Simulation summary

Q: What does one-shot HSE06 on r2SCAN+rVV10 orbitals and geometries give for an isolated slab with 6 metal-atom layers built from bulk antipolar Pbca Hf0.5Zr0.5O2 in the (001) orientation (indexed on a 10.0 × 5.2 × 5.1 Å cell, Hf and Zr in alternate planes, bare, doped with 1 Sr for Hf and 1 O vacancy per 53 Å² cell, dopants in the second cation layer) (remark: the same calculation in r2SCAN+rVV10 missed its lab check; includes a lasting rearrangement of the host; the doped film is only metastable with the dopants in the middle; includes a rearrangement of a face with the dopants in the middle)?
A: The Sr segregation energy relative to the central layer of the film, negative for favorable segregation is -1.305 eV per Sr.